{"formula": "NaSrBO₃", "sg": "P2₁/c", "xc": "r²SCAN", "compression modulus [GPa]": 80}
{"formula": "K₃Zn₂TaTe₆", "sg": "I4/mcm", "xc": "r2SCAN+rVV10", "compression modulus [GPa]": 22}
{"formula": "GdTiSiO₅", "sg": "Pbam", "xc": "r2SCAN+U", "compression modulus [GPa]": 194}
{"formula": "Cr₄AlB₅", "sg": "Cmcm", "xc": "r²SCAN", "compression modulus [GPa]": 233}
{"formula": "Y2AuAlO5", "sg": "P31m", "xc": "r²SCAN", "compression modulus [GPa]": 142}
{"formula": "TiRu2Zn2", "sg": "I4/mmm", "xc": "r²SCAN", "compression modulus [GPa]": 178}
{"formula": "Ag4GaTa3O12", "sg": "R-3", "xc": "r²SCAN", "compression modulus [GPa]": 205}
{"formula": "Li2VF6", "sg": "C2/m", "xc": "r²SCAN", "compression modulus [GPa]": 44}
{"formula": "CsY₃Zr₅N₉", "sg": "P3m1", "xc": "r2SCAN+rVV10", "compression modulus [GPa]": 178}
{"formula": "LiInHfZrS6", "sg": "C2/c", "xc": "r2SCAN+rVV10", "compression modulus [GPa]": 53}
{"formula": "CuScGaO4", "sg": "P2/m", "xc": "r²SCAN", "compression modulus [GPa]": 183}
{"formula": "NaZr₈In₄Al₂N₄", "sg": "Pmm2", "xc": "PBEsol", "compression modulus [GPa]": 66}
{"formula": "ZnAs₂O₄", "sg": "P2₁/c", "xc": "r²SCAN", "compression modulus [GPa]": 28}
{"formula": "Rb₂MoO₄", "sg": "Fd3̄m", "xc": "r2SCAN+rVV10", "compression modulus [GPa]": 44}
{"formula": "Co2FeN3", "sg": "Imm2", "xc": "r²SCAN", "compression modulus [GPa]": 180}
{"formula": "SrCoAl₄", "sg": "Pmma", "xc": "PBEsol", "compression modulus [GPa]": 67}